{"compound": "hcp Re", "method": "GGA-PBEsol", "density of states within about 0.4 eV of the Fermi level [states/eV per atom]": 0.828}
{"compound": "(110) orthorhombic NiCoB surface", "space_group": "Fmmm", "system": "film thickness 5.3 Å", "method": "GGA-PBEsol", "surface energy [J/m2]": 2.97}
{"compound": "(101̄0) trigonal TiHf₂C₃ surface", "space_group": "P3̄m1", "system": "film thickness 11.1 Å", "method": "r2SCAN meta-GGA", "work function [eV]": 3.59}
{"compound": "rhombohedral Ge₂Si₃C₅", "space_group": "R3m", "system": "neutral silicon vacancy (site 1 of 3), simulation box of 40 atoms", "method": "GGA-PBEsol", "mean outward shift of the defect site's first shell of neighbours [Å]": 0.172, "largest shift of a host atom [Å]": 0.175}